Simulation summary

SevenNet-l3i5 (machine-learned potential) predicts that SnReF₆ [R-3] has a bulk modulus of 7 GPa. hybrid DFT (HSE06) predicts that Ge₂SeTe [Pmn2₁] has a calculated band gap of 0.84 eV.